DFT results

Within ωB97M-V//ωB97X-D3(BJ), the gas-phase dissociative ionization e⁻ + SeEtF → SeF + C2H5⁺ + 2 e⁻ (remark: not checked against measurements) is found to have a thermochemical threshold at 0 K of 10.66 eV.

Within optB88-vdW//r2SCAN+rVV10, the reaction RuO4 → RuO3* + O* at a full inhibitor layer of 1,2,4-triazole (bound by triazole → C2H2N3* + ½ H2; 5.4 per nm²) on clean Cu(111) surface (1.48 nm² cell) (remark: not checked against measurements; the inhibitors move aside, over an unknown barrier) is found to have a reaction energy from the separated reactants to the adsorbed products of -0.79 eV.